At the DFT (PBEsol) level, the neutral point defect H<sub>i</sub> in ordered Ge<sub>1.5</sub>Si<sub>1.5</sub>N<sub>4</sub> (space group R3) (28 atoms per supercell) shows a largest shift of a host atom of 0.193 Å. At the DFT-LDA level, ordered Mg<sub>0.75</sub>Zn<sub>0.25</sub>I<sub>2</sub> (space group P-3m1) shows a volume of 30.7 Å³/atom. At the DFT (PBEsol) level, Na<sub>4</sub>Zn<sub>4</sub>AsPSb<sub>2</sub> (space group I4mm) shows an energy of formation of -0.32 eV/atom. According to DFT-LDA, the (001) surface of Pt (space group Fm-3m) (11.9 Å film) has a work function of 6.09 eV. As measured, Pt (fcc, Fm-3m) has a work function of 5.65 eV (298 K).